According to hybrid DFT (HSE06), Na2PtSe2 [#36] has a volume of 22.8 Å³/atom. At the DFT (r2SCAN) level, Li2SiCl6 [Fm-3m] shows a density of 2.09 g/cm³, an energy above competing phases of 317 meV/atom and a cohesive energy of 3.14 eV/atom. According to optB86b-vdW, NO2Cl [#4] has an energy above competing phases of 28 meV/atom. According to Boltzmann equation in PET-MAD, on a structure that the potential relaxed and DFT didn't, CsGaS3 [#14] (temperature: 300) has a share of the lattice thermal conductivity that is tunnelling between modes at 300 K by the Boltzmann equation in a learned potential of 27 %, a share of the heat-carrying phonons' scattering that is by four-phonon collisions at 300 K by the Boltzmann equation in a learned potential of 17 % and a free path beyond which half of the heat is carried at 300 K by the Boltzmann equation in a learned potential of 4.6 nm. According to DFT (r2SCAN), KVMoO6 [#2] has an energy of formation of -2.33 eV/atom. According to hybrid DFT (HSE06), Rb2HfO3 [#63] has a calculated least direct gap of 5.08 eV. According to r²SCAN+rVV10, K2LiBAs2 [#66] has a net moment of 0.00 μB/atom. At the DFT (r2SCAN) level, delta-AuSn shows a resistivity at 300 K of a square wire 8 nm wide in r2SCAN of 25.0 μΩ cm. According to DFT (r2SCAN), HgTaS2 [#187] has a volume of 21.9 Å³/atom. According to time-dependent LDA, UN2 [#225] has a main peak of electron energy loss by TDDFT of 36.0 eV. According to DFT (r2SCAN), Na3InCl4 [R3m] (no spin) has a calculated band gap of 2.16 eV. At the DFT (r2SCAN) level, YMgRh4 [#216] shows a volume of 16.7 Å³/atom. According to r²SCAN, from the optical spectrum, L12 YPt3 has a plasma energy of the free electrons of 5.06 eV. At the r²SCAN, from the optical spectrum level, Ba2BiMgO6 [Fm-3m] shows a plasma energy of the free electrons of 1.53 eV. At the DFT (r2SCAN) level, Ba3TeO6 [#15] shows a calculated band gap of 4.08 eV. According to r²SCAN+rVV10 with independent particles and HSE06's gap, at long wavelengths, GaO [#58] has a long-wave birefringence by independent particles of 0.175 and a long-wave refractive index by independent particles of 1.98. Experimentally, CsSCN (Pnma) has a formation enthalpy of -50 kcal/mol (298 K, thiocyanate). At the DFT (r2SCAN) level, CsSCN [Pnma] shows an energy of formation of -0.56 eV/atom. According to DFT (r2SCAN), Ta2WAlC2 [P63/mmc] has a calculated band gap of 0.00 eV. According to r²SCAN+rVV10, for one domain at 0 K, LiCl [F-43m] has a size of the longitudinal piezoelectric coefficient d along c of 0.0 pC/N. According to DFT (r2SCAN), AgSbP2Se6 [#4] has an electronic permittivity by r2SCAN of 10.05. At the r²SCAN+U level, NiAs2O6 [#162] shows an energy of formation of -1.42 eV/atom. According to r²SCAN+U, BaAgCoF6 [#146] (NSP calculation) has an energy of formation of -2.64 eV/atom. At the r²SCAN, from the elastic constants level, NaTa(BO3)2 [#148] shows a longitudinal sound speed of a polycrystal of 5.05 km/s, a shear sound speed of a polycrystal of 3.01 km/s and a Debye temperature from the elastic constants of 396 K. At the DFT (r2SCAN) level, Hg2CdSnF6 [Pnnm] shows a density of 6.94 g/cm³, an energy above competing phases of 83 meV/atom and a cohesive energy of 3.09 eV/atom.